When a bilayer of α-In2Se3-type Al2Se3 (fourfold side down) on α-In2Se3-type Al2Se3 (fourfold side up) sliding from AcBbA BaAcB to AcBbA CbBaC stacking (bottom-up stacking notation, uppercase anions) is calculated with LDA (remark: not checked against measurements; a change to the β form may be easier than sliding), the sliding barrier (out of AcBbA CbBaC stacking) is 13.49 meV per unit cell, the sliding barrier per area (out of AcBbA CbBaC stacking) is 1.130 meV/Å² and the sliding barrier (out of AcBbA BaAcB stacking) is 12.28 meV per unit cell.
We ran optB86b-vdW on MoSSe bilayer sliding from AbA BcB to AbA CaC stacking, lower layer Se-Mo-S and upper layer S-Mo-Se from the bottom (8 GPa pressure applied perpendicular to the layers, first letter is the lowest site, anion sites in capitals) (remark: not checked against measurements; sensitive to the choice of valence shells) and found that its sliding barrier is 61.18 meV per unit cell, its sliding barrier per area is 6.792 meV/Å² and its peak interlayer shear stress is 1817 MPa.
We ran r2SCAN+rVV10 on a parallel bilayer of CdI2-type ZnCl2 on PtS2 sliding from AbC AbC to AbC BcA stacking (site letters run upward, cations lowercase and anions uppercase, layers constrained to equal in-plane lattice constants) (remark: not checked against measurements; rough, as the fitted sliding curve is poor) and found that its sliding barrier (out of AbC BcA stacking) is 13.87 meV per unit cell, its sliding barrier per area (out of AbC BcA stacking) is 1.288 meV/Å² and its sliding barrier (out of AbC AbC stacking) is 11.49 meV per unit cell.